Task: estimate the r²SCAN+rVV10 result for the band of the bend of CH bonded to two C, Pt and Ru (the highest in wavenumber of 8 such; one mode per cell) at the reacting site after the step Pt(MeCp)Me3 → C9H15Pt* + H* (Pt(MeCp)Me3 dissociates at a C-H bond of the ring's methyl) on bare Ru(0001) (1.0 nm² cell) (remark: the product may have lower forms).
Answer: assigned motion's contribution to the vibrational band 48 %

Q: What does r²SCAN+rVV10 give for the band of the skeletal bend at CH bonded to two C and Ir (mixed with the bend of IrH bonded to 9 Ir; the 3rd highest in wavenumber of 3 such; 2 modes per cell) at the reacting site before the step C5H5* + H* → CpH (earlier: CpH dissociates at a bond to H) on bare Ir(111) (1.0 nm² cell)?
A: The assigned motion's contribution to the vibrational band is 40 %.

Q: What does r²SCAN+rVV10 give for the band of the rock of NH2 bonded to Si (mixed with the wag of NH2 bonded to Hf and Si; the higher in wavenumber of 2 such; one mode per cell) at the reacting site after the step N-H* + HfCl4 → N-HfCl3* + HCl on amorphous Si3N4 with 4.3 NH2 and 4.3 NH per nm² (1.2 nm² cell) (remark: one small patch, and a learned potential made the glass; the product may have lower forms)?
A: The assigned motion's contribution to the vibrational band is 49 %.

Q: What does r²SCAN+rVV10 give for the band of the rock of CH3 bonded to C (mixed with the rock of CH2 bonded to C and N; the 3rd highest in wavenumber of 3 such; 2 modes per cell) at the reacting site after the step N-H* + Hf(NEtMe)4 → N-Hf(NEtMe)3* + HNEtMe on NH₂-functionalized (101) face of α-cristobalite SiO₂ (4.9 groups/nm²) (cell area 1.6 nm²) (remark: one of several forms of this termination; the product may have lower forms)?
A: The assigned motion's contribution to the vibrational band is 44 %.

Q: What does r²SCAN+rVV10 give for the band of the bend of OH bonded to two Hf (mixed with the antisymmetric Hf-O stretch of O bonded to two Hf; the 2nd highest in wavenumber of 4 such; 2 modes per cell) at the reacting site after the step O-H* + HfCl4 → O-HfCl3* + HCl on OH-terminated amorphous HfO₂ (6.7 OH nm⁻²) (cell area 1.2 nm²) (remark: one small patch, and a learned potential made the glass; the product may have lower forms)?
A: The assigned motion's contribution to the vibrational band is 73 %.

Q: What does r²SCAN+rVV10 give for the band of the bend of CH bonded to two C and three Mo (mixed with the bend of CH bonded to two C, Mo and Pt; the 3rd highest in wavenumber of 4 such; 2 modes per cell) at the reacting site after the step Pt(MeCp)Me3 → Pt(MeCp)Me2* + Me* on bare Mo(110) (1.1 nm² cell) (remark: other bonds also changed, which the equation doesn't show; the product may have lower forms)?
A: The assigned motion's contribution to the vibrational band is 36 %.

Task: estimate the r²SCAN+rVV10 result for the band of the bend of CH bonded to two C and Ru (mixed with the wag of CH2 bonded to two C; the 3rd highest in wavenumber of 7 such; one mode per cell) at the reacting site after the step Ru(chd)(CO)3 → Ru(chd)(CO)2* + CO (chd = 1,3-cyclohexadiene) on hydroxylated α-Al2O3(0001), with 15.3 bridging OH per nm² (1.4 nm² cell) (remark: the product may have lower forms).
Answer: assigned motion's contribution to the vibrational band 69 %